Mg2CoMnO4 [P2] by HSE => Eg (HSE06) 3.52 eV